{"compound": "amorphous phosphosilicate with a 1:8 phosphorus-to-silicon atom ratio (represented by Si32P4O74)", "system": "reaction Si-O + CH3OH → Si-OCH3 + H-O of one molecule with one Si-O bond, single site chosen for a low-energy TS and product: bond length 1.63 Å, Si under attack bound to 4 O, departing O bound to 2 Si with a bond angle of 126°", "method": "PBE0-D3(BJ) on r²SCAN+rVV10 geometries", "remark": "not checked against measurements; the glass is a bond-switching model", "ΔE(free molecule + empty glass → pre-reaction complex) [eV]": -0.42}
{"compound": "dinickel silicide (Ni2Si)", "space_group": "Pnma, orthorhombic", "system": "Na atom occupying a Ni lattice site, lowest-energy inequivalent site", "method": "r²SCAN", "remark": "not checked against measurements", "solution energy of Na relative to bulk Na and bulk Ni [eV]": 2.66}
{"compound": "bare monoclinic ZrO2(-111)", "system": "O atom (bonded to C, and to Zr of the surface) of intact adsorbed acetone, coverage 0.75 per nm²", "method": "r²SCAN on r²SCAN+rVV10 geometries", "remark": "a bond of the surface opens", "ground-state QTAIM charge of O [e]": -1.24, "Bader charge on core-ionised O, counting the hole's positive charge [e]": -0.73, "adsorbate's uptake of Bader electrons in response to core ionisation (overstates the charge transfer)": 0.35}
{"compound": "cubic yttrium(III) oxide", "space_group": "Ia-3, cubic", "system": "vanadium atom occupying an Y lattice site, Y site with 6 O ligands, mean bond length 2.28 Å, net spin moment 2 μB when the charge is 0 and 3 μB when it is -1", "method": "DD-r²SCAN", "remark": "such values missed their lab check", "vertical luminescence energy for conduction-band electron capture, initial defect charge 0 [eV]": 0.83, "vertical defect-to-conduction-band transition energy, initial charge -1 [eV]": 3.55}
{"compound": "hafnium zirconate (HfZrO4)", "space_group": "Pc, monoclinic", "system": "Cr atom occupying a Hf lattice site, polar orthorhombic phase, Hf and Zr in alternate (001) planes, charge -2, spin 2, about C1 symmetry, nucleus: Zr with 7 O at 2.05 to 2.24 Å, 3.39 Å from the atom with the most spin", "method": "r²SCAN on HSE06 geometries", "net spin within the atom's Voronoi cell [electrons]": 0.006}
{"compound": "zirconium (Zr)", "space_group": "P63/mmc, hexagonal", "system": "Os diffusion by exchange with a vacancy, replacing zirconium, with a zirconium-site vacancy as its partner", "method": "r²SCAN", "Os magnetic moment in the lowest-energy configuration [μ_B]": 0, "defect-induced volume change upon relaxation, lowest-energy state [Å³]": -26.1, "shortest Os–Zr interatomic distance in the most stable configuration [Å]": 2.81}
{"compound": "Zn4SeS3", "space_group": "P-43m, cubic", "system": "Pt at an interstitial site, atomically ordered alloy", "method": "r²SCAN", "platinum Bader net charge at a total defect charge of +2 [e]": 0.07, "platinum Bader net charge at a total defect charge of +1 [e]": -0.13, "platinum Bader net charge at a total defect charge of 0 [e]": -0.31}
{"compound": "gas-phase abstraction from CrO2Cl2 by CH3 to form CrO2Cl and CH3Cl", "method": "transition-state theory with Eckart tunneling on PW6B95-D3(BJ)//ωB97X-D3(BJ)", "remark": "not checked against measurements", "log₁₀ of the rate coefficient in cm³ molecule⁻¹ s⁻¹ at 100 °C in the high-pressure limit": -10.8, "log₁₀ of the rate coefficient in cm³ molecule⁻¹ s⁻¹ at 200 °C in the high-pressure limit": -11.1, "log₁₀ of the rate coefficient in cm³ molecule⁻¹ s⁻¹ at 300 °C in the high-pressure limit": -11.2, "log₁₀ of the rate coefficient in cm³ molecule⁻¹ s⁻¹ at 400 °C in the high-pressure limit": -11.3}
{"compound": "Si/Ti-terminated C54-TiSi2(131) slab with Cl in a subsurface interstitial position", "system": "lattice labelled with a < b < c, θ = 1.4 Cl atoms nm⁻², preferred site 2.15–4.3 Å deep", "method": "rev-vdW-DF2", "remark": "a host atom moved far off its site; metastable, as a structure with a displaced host atom lies over 1 eV lower", "maximum host-atom displacement Δr_max [Å]": 1.50, "lattice distortion energy of the host [eV]": 4.13}
{"compound": "amorphous SiBCN with 8% H (modelled as Si28B24N54C8H10)", "system": "reaction B-C + HBr → B-Br + H-C of one molecule with one B-C bond, at one 1.63 Å bond picked for a low transition state, with the attacked B bonded to 2 N and 1 C, and the leaving C to 3 B and 1 Si at angles of 99°, 117° and 120° to the bond", "method": "r²SCAN+rVV10", "remark": "this method missed its lab check on reaction energies; the glass is a bond-switching model; this glass's gap and easiest reactions may be those of defects; the molecule splits at another bond first", "change in Gibbs free energy on reaction at 1 bar per gaseous species and 25 °C [eV]": 1.63, "change in Gibbs free energy on reaction at 1 bar per gaseous species and 400 °C [eV]": 2.27, "change in Gibbs free energy on reaction at 1 bar per gaseous species and 900 °C [eV]": 3.10}
{"compound": "gas-phase dissociative electron attachment e⁻ + Co(acac)(C4H6) → Co(C4H6) + acac⁻", "system": "acac: acetylacetonato, ligand: butadiene", "method": "PBE0-D3(BJ)//ωB97X-D3(BJ)", "remark": "not checked against measurements; a ground state's spin is unsure", "thermodynamic threshold (T = 0 K) [eV]": 1.59}
{"compound": "the gas-phase dissociation SnH2(NMe2)2 → SnH(NMe2)2 + H", "method": "CCSD(T)//ωB97X-D3(BJ)", "remark": "not checked against measurements", "bond dissociation energy D_0 [eV]": 2.99}
{"compound": "gallium dangling bond back-bonded to three nitrogen atoms near the interface of SiO2 on polar Al0.25Ga0.75N faces", "system": "0.6 Å into the Al0.25Ga0.75N from interface 1, the metal face, (0001), of Al0.25Ga0.75N against SiO2, total charge 0, reaction: among the atoms of Ga-H + H′2, a step that breaks Ga-H and H-H and forms Ga-O and H-H", "method": "r²SCAN + transition-state theory with a kT/h prefactor", "remark": "one path at one site in one model; a more direct path may be much lower; the H2 is bound to the site; not checked against measurements", "common logarithm of the forward rate coefficient in s⁻¹, with zero-point correction, at 125 °C": 6.1, "common logarithm of the forward rate coefficient in s⁻¹, with zero-point correction, at 400 °C": 9.1}
{"compound": "amorphous oxide with a metal composition of In:Ga:Zn = 5:1:6", "system": "Ga atom (bonded to 4 O; 3.90 Å from the defect) at an O vacancy (charge 0; the missing O was bonded to 1 In and 3 Zn; nearest metals In at 1.8 Å, Zn at 1.9 Å, Zn at 2.1 Å, Zn at 2.7 Å and Zn at 3.7 Å)", "method": "r²SCAN", "remark": "not checked against measurements; a learned potential made the glass; with the core hole its sign may differ", "Ga 1s BE shift (initial state only) vs. mean Ga BE of the defect-free film [eV]": -0.09, "initial-state ΔBE(Ga 1s) vs. the same atom without the defect [eV]": 0.13}
{"compound": "amorphous oxide with a metal composition of In:Ga:Zn = 1:3:2", "system": "O atom (bonded to 1 Ga and 3 Zn at 1.89 to 2.35 Å), no defects, quench #6", "method": "HSE06 on r²SCAN geometries", "remark": "such values missed their lab check; a learned potential made the glass", "NQCC C_Q for ¹⁷O [MHz]": 3.52}
{"compound": "Ni(iPr-dad) adsorbed on Al-terminated NiAl(100)", "system": "iPr-dad: 1,4-diisopropyl-1,4-diazabutadiene", "method": "rev-vdW-DF2", "q_Bader(ads) [e]": -3.00, "ΔΦ (after minus before adsorption) at one adsorbate per 1.49 nm² [eV]": -0.71, "highest harmonic vibrational frequency of the adsorbate [cm-1]": 3020}
{"compound": "tantalum mononitride (TaN)", "space_group": "P-62m, hexagonal", "system": "one added atom of copper, on a N site, having kicked out the N atom", "method": "r²SCAN", "Bader charge on Cu [e]": -0.78, "local magnetic moment on Cu [μ_B]": 0, "relaxation volume [Å³]": 15.7, "minimum Cu-N distance [Å]": 1.94, "minimum Cu-Ta distance [Å]": 2.27}
{"compound": "gas-phase dissociative ionization e⁻ + LaCl2(SMe) → LaCl2 + SMe⁺ (rearranged) + 2 e⁻", "method": "B2GP-PLYP-D3(BJ)//ωB97X-D3(BJ)", "remark": "not checked against measurements", "thermodynamic threshold (T = 0 K) [eV]": 11.63}
{"compound": "AlInSSe2 monolayer (α-In2Se3 type, Se-Al-S-In-Se bottom to top)", "system": "optimized from a polar initial structure, lower metal tetrahedrally and upper metal octahedrally coordinated", "method": "r²SCAN+rVV10", "remark": "not checked against measurements", "Al–S bond length for Al in 4-fold coordination [Å]": 2.17, "Al–Se bond length for Al in 4-fold coordination [Å]": 2.47, "In–Se bond length for In in 6-fold coordination [Å]": 2.62, "In–S bond length for In in 6-fold coordination [Å]": 2.77}
{"compound": "bare β-Si3N4 (0001) surface", "system": "F atom (bonded to Si of the surface; one of 3 alike) of reacted NF3 (split into N (on N) and 3 × F (on Si)), surface coverage 0.67 nm⁻²", "method": "HSE06 ΔSCF on r²SCAN+rVV10 geometries", "remark": "its lab check passed, but had no case like this; the surface is metastable, as it has a lower form; other products may be lower", "EB(F 1s) (adsorbate-free surface E_vac = 0, calibrated to one experimental line) [eV]": 691.43}
{"compound": "α-cristobalite SiO2(101) with a single-silanol density of 4.9 nm⁻²", "system": "reaction Ta-O-H* + GaMe3 → Ta-O-GaMe2* + CH4 (next cycle's ligand exchange; following O-H* + TaCl5 → O-TaCl4* + HCl and then O-TaCl4* + H2O → O-TaCl3(OH)* + HCl and then O-TaCl3(OH)* + H2O → O-TaCl2(OH)2* + HCl and then O-TaCl2(OH)2* + H2O → O-TaCl(OH)3* + HCl and then O-TaCl(OH)3* + H2O → O-Ta(OH)4* + HCl; the grafted Ta is bonded to one O and one OH of the surface), cell area 1.63 nm²", "method": "transition-state theory on r²SCAN+rVV10", "remark": "this method missed its lab check on barriers; other bonds change too", "log10 surface reaction rate constant (s⁻¹, from the adsorbed state, 400 °C)": 7.5}
{"compound": "breaking of the Si-N bond by H2PO4⁻(aq) in SiN_x modeled as the cluster Si(NHSiH3)2(NH2)-NH2", "system": "3 additional explicit H₂O, etchant at 1 mol L⁻¹, associative reaction path", "method": "LC-ωPBE-D3(BJ)/SMD//B3LYP-D4", "remark": "this method missed its lab check", "Gibbs energy ΔG of the Si–N bond-breaking transition state TS3 at 25 °C referenced to infinitely separated reactants [kJ mol⁻¹]": -10.8, "ΔGPC relative to isolated reactants (T = 25 °C) [kJ mol⁻¹]": -59.5}
{"compound": "isolated Ti adatom on Ag(111) under 3% biaxial tensile strain", "method": "transition-state theory on RPBE with r²SCAN+rVV10's prefactor", "remark": "not checked against measurements; only a scale, as the barrier is under 3 kT", "Γ_hop per path in the easiest direction at 25 °C [s⁻¹]": 1.2e+12, "Γ_hop per path in the easiest direction at 100 °C [s⁻¹]": 1.3e+12, "Γ_hop per path in the easiest direction at 250 °C [s⁻¹]": 1.5e+12, "Γ_hop per path in the easiest direction at 400 °C [s⁻¹]": 1.6e+12}
{"compound": "unpassivated (110) face of rutile-structured SnO2", "system": "ordered monolayer of the thiol C6HF5S (R-SH → RS* + H*, R = pentafluorophenyl, H* on a surface anion)", "method": "BEEF-vdW on rev-vdW-DF2 geometries", "remark": "not checked against measurements; sensitive to the slab's thickness; a small difference, which magnifies errors", "energy change per molecule added on taking the packing density from 1.86 to 2.33 per nm² (negative if energy is released) [eV]": -1.7, "energy change per molecule added on taking the packing density from 2.33 to 3.11 per nm² (negative if energy is released) [eV]": -0.9}